According to r2SCAN+rVV10, CH₄ on anatase TiO₂(101) after fluorination to 5.2 terminal and 5.2 bridging F per nm² (undissociated, 0.86 molecules/nm²) has a net Bader charge on the adsorbate of 0.01 e and a vacuum level shift on adsorption of -0.05 eV.
At the rev-vdW-DF2 level, CH₃C(O)CHCCHC* on Ir(111) shows a net Bader charge on the adsorbate of -0.71 e, a work function change on adsorption (one adsorbate per 1.03 nm²) of -1.31 eV and a highest harmonic wavenumber of the adsorbate of 3064 cm-1.
According to r2SCAN+rVV10, aniline adsorbed on W(110), with half a layer of O in threefold hollows (2×1) (undissociated, 0.88 molecules/nm²) has a net Bader charge on the adsorbate of 0.14 e and a work function change on adsorption of -0.87 eV.
According to r2SCAN+rVV10, Ti(OiPr)4 adsorbed on a free sheet of graphene (undissociated, 0.68 molecules/nm²) has a net Bader charge on the adsorbate of -0.01 e and a work function change on adsorption of -0.52 eV.